According to r2SCANh, Cu2InGaO4 [Pmma, #51] has a calculated direct gap E_g,dir of 1.731 eV.
At the r2SCAN level, K2PtS2 [Cmc21] (at 3 GPa) (remark: without LO-TO splitting) shows a maximum zone-center phonon frequency (no LO-TO splitting) of 368 1/cm.
At the HSE06+D3(BJ) level, In2AlGaO6 [Cm, #8] shows a formation energy per atom of -2.05 eV/atom.
According to LDA, ZrPd2Cd [Fm-3m, #225] has a formation energy per atom of -0.63 eV/atom.
According to SOGGA, ScIn2N3 [P-3m1] has a m_e* of 0.16 m0.
At the r2SCAN-L level, LaBi2O4I [P4/mmm, #123] shows a calculated bandgap energy of 1.48 eV.
According to DSH, LiRbS [P42/mmc, #131] has a calculated direct gap E_g,dir of 4.038 eV.
At the r2SCAN level, Ni4N [Pm-3m] (+2.4% biaxial strain in the (001) plane, other dimensions held) shows an avg. NN distance r_NN of 2.022 angstrom, a min. Ni–1NN distance of 1.845 angstrom and a longest Ni–neighbour distance in the first coordination sphere of 2.673 angstrom.
At the r2SCAN level, MoFe2Ni [P4/mmm, #123] (under 2.5 GPa) (remark: doubtful) shows a minimum optical phonon frequency ω_min at the Γ point (imaginary modes negative) of 173.4 1/cm.
At the HLE17 level, Cs2HgGeSe4 [I-4, #82] shows a m_e* of 0.60 m0.
According to r2SCAN, Mn3Ga [Fm-3m, #225] (remark: not the ground state) has a net spin moment of 2.73 μB per atom. When Mn3Ga (cubic D0_3, Fm-3m) is measured, the saturation moment per atom is 0.133 μB (film, 300 K, on V-buffered MgO, possible atomic disorder).
According to PBEsol, InAl2B2N5 [Imm2] (-1.5% uniaxial strain along [001]) has a strain-induced change in total energy of 2.153 meV per atom and a stress along the uniaxial loading direction (positive for tension) of -4.931 GPa.